Simulation summary

PBEsol run on Zn₂Pt₃V, (110)-oriented film, t_film ≈ 8 Å, surface ∥ parent {110}_tet finished: calculated bandgap energy = 0.0 eV
TASK run on HgCsBrI₂ (space group P2₁/m, No. 11) finished: calculated bandgap energy = 3.1 eV
HSE06 run on (010) ZrLa₂CaO₆ surface (space group P2₁/c, No. 14), t_film = 12.0 Å finished: calculated bandgap energy = 4.5 eV
vdW-DF2 run on IrV₉ (space group C2/m, No. 12) finished: calculated bandgap energy = 0.0 eV
HSE06 run on (110) AgPdYMg surface (space group F4̄3m, No. 216), t_film = 7.2 Å finished: calculated bandgap energy = 0.0 eV
HSE12 run on SrMnGe (space group P4/nmm), (100) surface, 6.0 Å film finished: calculated bandgap energy = 0.0 eV
HISS run on MnFeB2 (space group Amm2), (010) surface, 4.3 Å film finished: calculated bandgap energy = 0.0 eV
HSE06 run on Hf2Au3 (space group P4/nmm), (001) surface, 14.9 Å film finished: calculated bandgap energy = 0.0 eV
EV93 run on ZnCdLa₂P₂O₂ (space group P4̄m2, No. 115) finished: calculated bandgap energy = 1.3 eV
r2SCAN+rVV10 run on CoMg₂Br₆ (space group P3̄1m, No. 162), nanosheet, 1-layer finished: calculated bandgap energy = 1.6 eV
r2SCAN+SOC run on (100) Al₄RhIr₃ surface (space group I4/mmm, No. 139), t_film = 8.4 Å finished: calculated bandgap energy = 0.0 eV
r2SCAN run on Nb8Pd (space group Fmmm), (001) surface, 13.7 Å film finished: calculated bandgap energy = 0.0 eV
HSE06 run on (112̄0) AlMoTiC surface (space group P6₃mc, No. 186), t_film = 6.0 Å finished: calculated bandgap energy = 0.0 eV
HSE06 run on (101̄0) InAuSc surface (space group P6₃/mmc, No. 194), t_film = 16.5 Å finished: calculated bandgap energy = 0.0 eV
HSE06 run on RaSb₂O₆ (space group C2/m, No. 12) finished: calculated bandgap energy = 4.6 eV
HSE06 run on GaMg₈ (space group I4/mmm, No. 139) finished: calculated bandgap energy = 0.0 eV
HSEsol run on (110) Au₃Nb₂ surface (space group I4/mmm, No. 139), t_film = 8.1 Å finished: calculated bandgap energy = 0.0 eV
HSE06 run on AlSc₂N₃, (100)-oriented film, around 11 Å thick, {211} surface in the parent cubic setting, substitutional In on the outermost Sc sites finished: calculated bandgap energy = 0.0 eV
PBEsol run on (112̄0) Sr₂AsI surface (space group R3̄m, No. 166), t_film = 4.6 Å finished: calculated bandgap energy = 1.3 eV
HSE03+SOC run on (100) Pt₂Nb surface (space group Immm, No. 71), t_film = 5.6 Å finished: calculated bandgap energy = 0.0 eV
HSE12+SOC run on (111) L12 Rh₃Nb surface, t_film = 8.9 Å finished: calculated bandgap energy = 0.0 eV
HSE06 run on (100) Fe₂LuSi₂ surface (space group I4/mmm, No. 139), t_film = 7.7 Å finished: calculated bandgap energy = 0.0 eV
HSE06 run on SnIn₃Al₄Cu₄Sc₄ (space group Immm, No. 71) finished: calculated bandgap energy = 0.0 eV
HSE06 run on (110) rock-salt radium oxide surface, t_film = 22.1 Å finished: calculated bandgap energy = 2.1 eV